First-principles data

SiH(NMe2)3 adsorbed on a free monolayer of h-BN (molecular adsorption, coverage 0.74 nm⁻²) was studied in r2SCAN+rVV10, where its closest nonbonded contact between adsorbate H and surface B equals 2.71 Å.